{"formula": "HfO2 + 6.25 at.% La + 6.25 at.% Nb (cation basis), orthorhombic Pbca, antipolar", "case": "cell and ions relaxed to zero stress, single Hf28La2Nb2O64 SQS cell", "xc": "r2SCAN+rVV10", "remark": "not checked against measurements", "energy referenced to the polar Pca21 structure [meV per formula unit]": -17.4}